Calculated properties

r2SCAN run on As3P2SbSc6 in C2/m, #12 finished: formation energy from the elements = -1.5 eV atom⁻¹
r2SCAN run on Sc6Se5Si in C2/m, #12 finished: plasma frequency ωp = 3.58 eV, root-mean-square Fermi velocity = 4.44 ×10⁵ m/s, λ × ρ0 = 18.1 ×10⁻¹⁶ Ω m², ωp,min = 3.26 eV, maximum Drude plasma frequency = 3.87 eV, resistivity scaling figure of merit ρλ for the best axis = 16.1 ×10⁻¹⁶ Ω m²
r2SCAN run on LaPt2Zn in R-3m finished: number of 3d electrons per zinc atom in filled states = 10, centroid of the occupied Zn 3d PDOS (EF = 0) = -7.28 eV
r2SCAN run on Cu2Se2SiTe2Zn in Fmm2, #42 finished: Eg (r2SCAN, no SOC) = 0.35 eV
r2SCAN run on AgLaPdSn2 in P4/nmm, #129 finished: shear modulus = 30.8 GPa, Young's modulus of elasticity = 82.7 GPa, ν = 0.34, theoretical density = 8.33 g/cm³, bulk modulus = 87.3 GPa, universal elastic anisotropy index = 0.42
r2SCAN run on CeCuF8Na2 in P-1, #2 finished: site-projected magnetic moment of Cu = 0.75 μ_B
r2SCAN run on F3Tl in Im-3, #204 finished: energy offset between the first and second valence bands = 0.00 eV
r²SCAN+rVV10 run on AgCl4HgRb in P21/m, #11 finished: mean Bader effective charge QB of Rb = 0.88 e, mean Bader effective charge QB of Ag = 0.59 e, mean Bader effective charge QB of Hg = 0.86 e, mean Bader effective charge QB of Cl = -0.58 e
r²SCAN+rVV10 run on CaITeTl in R3m, #160 finished: electron mass m* in the basal (ab) plane = 0.84 m0, c-axis electron effective mass = 6.0 m0
HSE06 run on AmBa2O6Ta in C2/m, #12 finished: calculated E_gap = 2.9 eV
r2SCAN run on RuSnTiV in F-43m, #216 finished: L* = 80, CIE a* = -3, b* value = -2, C* (CIELAB color) = 4
r²SCAN+U run on Cl6Fr2U in P-3m1, #164 finished: calculated E_gap = 1.8 eV